Simulation summary

triclinic BeZnSn$_2$P$_2$As$_2$ (P1)
functional: r2SCAN+SOC
remark: doubtful
CBM effective mass: 0.24 m_0

B20 RuSi, -0.5% strain applied along the [110] axis
functional: PET-MAD-S 1.6 (machine-learned potential)
elastic strain energy: 0.220 meV atom⁻¹
applied uniaxial stress (σ > 0 for tension): -1.095 GPa

LaSH (P-6m2)
functional: r2SCAN meta-GGA
unit-cell edge length a: 4.012 angstrom
unit-cell parameter c: 3.960 angstrom
mass per unit volume: 5.173 g/cm3
average nearest-neighbor distance: 2.560 angstrom

Ti3Pt3Ge2Pb (I-4m2)
functional: r2SCAN meta-GGA
calculated E$_g$^dir: 1.134 eV

Ta3NbCo2 (Fmm2)
functional: DFT (PBEsol)
remark: without LO-TO splitting
highest-frequency Γ mode without LO–TO splitting: 330 1/cm

Ba2Ga3Si3In2 (C2)
functional: r2SCAN-L
remark: doubtful: it includes the strain energy of another functional's geometry
enthalpy of formation: -0.3 eV atom⁻¹

tetragonal Mg$_4$ZnGa (P4/mmm)
functional: r2SCAN meta-GGA
ħω_p (directional average): 8.126 eV
ω$_p$ (basal plane): 8.213 eV
c-axis Drude plasma frequency: 7.951 eV
ρ$_{0λ}$ averaged over transport directions: 9.702 10⁻¹⁶ Ω m²
resistivity–mean free path product in the basal plane: 9.520 10⁻¹⁶ Ω m²
c-axis resistivity scaling figure of merit (ρ$_{0λ}$): 10.09 10⁻¹⁶ Ω m²

InGa5PBi5 (Pmm2)
functional: r2SCAN meta-GGA
remark: without LO-TO splitting
highest-frequency Γ mode without LO–TO splitting: 282 1/cm

Ta2TiSi2C5 (P3m1), -4.5% biaxial strain in the (11-20) plane
functional: PET-OMAD-S (machine-learned potential)
lowest optical-branch frequency at the BZ center (negative for an imaginary mode): 59.69 1/cm

Cd2GeSiAs4 (I-4)
functional: WC
enthalpy of formation: -0.1 eV atom⁻¹

Zn5SeS3Te (Cm)
functional: Stillinger-Weber (force field)
bulk modulus B: 86 GPa

rhombohedral Sr$_4$SnTe$_5$ (R$\bar{3}$m)
functional: DFT (PBEsol)
V/N: 35 Å^3/atom